First-principles data

When an ordered monolayer of the phosphonic acid C4H11O3P (R-PO(OH)2 → RPO3H* + H*, R = butyl, H* on a surface anion) on bare (-111)-oriented monoclinic HfO2 surface (surface density 4.58 molecules per nm², 2 in each cell) is calculated with rev-vdW-DF2 (remark: a proton has passed between the heads, so the equation gives their average form), the tail gauche bond count is 0 per cell, the average number of bonds to the surface is 1.5 per molecule and the average O–Hf bond length (molecule–surface) is 2.16 Å. When an ordered monolayer of the phosphonic acid C12H27O3P (R-PO(OH)2 → RPO3* + H2, R = dodecyl) on bare Cu(111) (5.21 molecules per nm², 2 per cell) is calculated with rev-vdW-DF2 (remark: includes a rearrangement of the surface; without spin, though the layer may be magnetic), the tail gauche bond count is 0 per cell, the average number of bonds to the surface is 5 per molecule and the average O–Cu bond length (molecule–surface) is 2.03 Å. When an ordered monolayer of the carboxylic acid C11H5F17O2 (R-COOH → RCOO* + H*, R = 1H,1H,2H,2H-perfluorodecyl, H* on a surface anion) on bare anatase TiO2(101) slab (surface density 2.07 molecules per nm², 2 in each cell) is calculated with rev-vdW-DF2, the tail gauche bond count is 1 per cell, the average number of bonds to the surface is 2 per molecule and the average O–Ti bond length (molecule–surface) is 2.07 Å. When an ordered monolayer of the phosphonic acid C11H25O4P (R-PO(OH)2 → RPO3H* + ½ H2, R = 11-hydroxyundecyl) on bare Mo(110) substrate (surface density 4.77 molecules per nm², 1 in each cell) is calculated with rev-vdW-DF2, the tail gauche bond count is 0 per cell, the average number of bonds to the surface is 3 per molecule and the average O–Mo bond length (molecule–surface) is 2.26 Å. We ran rev-vdW-DF2 on an ordered monolayer of the phosphonic acid C6H6F9O3P (R-PO(OH)2 → RPO3H* + H*, R = 1H,1H,2H,2H-perfluorohexyl, H* on a surface anion) on adsorbate-free α-Al2O3(0001) (surface density 3.41 molecules per nm², 2 in each cell) (remark: protons moved, so the layer isn't quite the equation's product; includes a rearrangement of the surface) and found that its tail gauche bond count is 0 per cell, its average number of bonds to the surface is 2 per molecule and its average O–Al bond length (molecule–surface) is 1.79 Å. When an ordered monolayer of the phosphonic acid C12H27O3P (R-PO(OH)2 → RPO3H* + ½ H2, R = dodecyl) on bare Ag(111) (4.63 molecules per nm², 1 per cell) is calculated with rev-vdW-DF2, the tail gauche bond count is 0 per cell, the average number of bonds to the surface is 2 per molecule and the average O–Ag bond length (molecule–surface) is 2.25 Å. When an ordered monolayer of the amine C12H27N (R-NH2 → RNH2*, R = dodecyl) on bare W(110) substrate (surface density 4.04 molecules per nm², 2 in each cell) is calculated with rev-vdW-DF2, the tail gauche bond count is 0 per cell, the average number of bonds to the surface is 1 per molecule and the average N–W bond length (molecule–surface) is 2.31 Å. We ran rev-vdW-DF2 on an ordered monolayer of the amine C18H39N (R-NH2 → RNH2*, R = octadecyl) on bare monoclinic WO3(001) (3.69 molecules per nm², 2 per cell) and found that its tail gauche bond count is 0 per cell, its average number of bonds to the surface is 1 per molecule and its average N–W bond length (molecule–surface) is 2.35 Å. When an ordered monolayer of the sulfonic acid C4H10O3S (R-SO3H → RSO3* + ½ H2, R = butyl) on bare Ru(0001) (3.17 molecules per nm², 1 per cell) is calculated with rev-vdW-DF2, the tail gauche bond count is 0 per cell, the average number of bonds to the surface is 3 per molecule and the average O–Ru bond length (molecule–surface) is 2.21 Å. When an ordered monolayer of the thiol C11H22S (R-SH → RS* + H*, R = undec-10-enyl, H* on a surface anion) on bare (111) surface of Cu2O (surface density 3.23 molecules per nm², 1 in each cell) is calculated with rev-vdW-DF2 (remark: a non-stoichiometric surface may be more stable; includes a rearrangement of the surface), the tail gauche bond count is 0 per cell, the average number of bonds to the surface is 2 per molecule and the average S–Cu bond length (molecule–surface) is 2.19 Å. We ran rev-vdW-DF2 on an ordered monolayer of the carboxylic acid C5H10O2 (R-COOH → RCOO* + ½ H2, R = butyl) on bare Ta(110) substrate (surface density 3.72 molecules per nm², 2 in each cell) (remark: a carboxylate has bent over, and binds through its carbon too) and found that its tail gauche bond count is 0 per cell, its average number of bonds to the surface is 5 per molecule, its average O–Ta bond length (molecule–surface) is 2.18 Å and its average C–Ta bond length (molecule–surface) is 2.49 Å. We ran rev-vdW-DF2 on an ordered monolayer of the aminosilane C14H16F17NSi (O-H* + R-SiMe2(NMe2) → O-SiMe2R* + HNMe2, R = 1H,1H,2H,2H-perfluorodecyl) on α-quartz SiO2(0001) slab with a geminal hydroxyl coverage of 9.7 OH/nm² (surface density 3.25 molecules per nm², 2 in each cell) and found that its tail gauche bond count is 0 per cell, its average number of bonds to the surface is 1 per molecule and its average Si–O bond length (molecule–surface) is 1.69 Å. When an ordered monolayer of the thiol C4H10S (R-SH → RS* + ½ H2, R = butyl) on bare Pt(111) substrate (surface density 4.28 molecules per nm², 2 in each cell) is calculated with rev-vdW-DF2, the tail gauche bond count is 0 per cell, the average number of bonds to the surface is 2 per molecule and the average S–Pt bond length (molecule–surface) is 2.31 Å. We ran rev-vdW-DF2 on an ordered monolayer of the amine C8H19N (R-NH2 → RNH2*, R = octyl) on bare TiN(100) (4.48 molecules per nm², 2 per cell) and found that its tail gauche bond count is 0 per cell, its average number of bonds to the surface is 1 per molecule and its average N–Ti bond length (molecule–surface) is 2.32 Å. When an ordered monolayer of the thiol C8H18S (R-SH → RS* + H*, R = octyl, H* on a surface anion) on bare wurtzite ZnO(10-10) (surface density 3.98 molecules per nm², 2 in each cell) is calculated with rev-vdW-DF2, the tail gauche bond count is 0 per cell, the average number of bonds to the surface is 1.5 per molecule and the average S–Zn bond length (molecule–surface) is 2.34 Å. When an ordered monolayer of the thiol C18H38S (R-SH → RS* + H*, R = octadecyl, H* on a surface anion) on bare rutile SnO2(110) (surface density 2.33 molecules per nm², 1 in each cell) is calculated with rev-vdW-DF2 (remark: sensitive to the slab's thickness), the tail gauche bond count is 0 per cell, the average number of bonds to the surface is 1 per molecule and the d(S_mol–Sn_surf) is 2.51 Å. We ran rev-vdW-DF2 on an ordered monolayer of the silanetriol C12H28O3Si (O-H* + R-Si(OH)3 → O-Si(OH)2R* + H2O, R = dodecyl) on β-Si3N4(0001) (6.0 OH/nm², 6.0 NH/nm²) (surface density 2 molecules per nm², 1 in each cell) (remark: the silanes aren't cross-linked) and found that its tail gauche bond count is 0 per cell, its average number of bonds to the surface is 1 per molecule and its d(Si_mol–O_surf) is 1.65 Å. We ran rev-vdW-DF2 on an ordered monolayer of the phosphonic acid C12H27O3P (R-PO(OH)2 → RPO3H* + ½ H2, R = dodecyl) on bare Co(0001) substrate (surface density 3.81 molecules per nm², 1 in each cell) and found that its tail gauche bond count is 0 per cell, its average number of bonds to the surface is 3 per molecule and its average O–Co bond length (molecule–surface) is 2.13 Å. We ran rev-vdW-DF2 on an ordered monolayer of the phosphonic acid C4H11O3P (R-PO(OH)2 → RPO3H* + ½ H2, R = butyl) on bare Au(111) (3.43 molecules per nm², 1 per cell) (remark: without the herringbone reconstruction) and found that its tail gauche bond count is 0 per cell, its average number of bonds to the surface is 2 per molecule and its average O–Au bond length (molecule–surface) is 2.29 Å.